{"compound": "cubic InAs", "space_group": "F-43m, No. 216", "system": "compressive loading in the [110] direction, uniaxial stress state", "method": "RPBE", "remark": "past the first instability in r2SCAN", "true compressive stress at 14% compression [GPa]": 11.1, "true compressive stress at 16% compression [GPa]": 12.2, "true compressive stress at 17% compression [GPa]": 12.5, "true compressive stress at 18% compression [GPa]": 12.4, "true compressive stress at 20% compression [GPa]": 10.1}